DFT results

the (010) orthorhombic PtSi surface (Pnma, No. 62) (film 3.6 angstroms in thickness) was studied in PET-OMAD-S (machine-learned potential), where its surface energy equals 1.41 J/m2.
the (110) Ag1 Co1 Cu2 surface (P4/mmm, No. 123) (film 3.8 angstroms in thickness) was studied in PBE, where its surface energy equals 1.29 J/m2.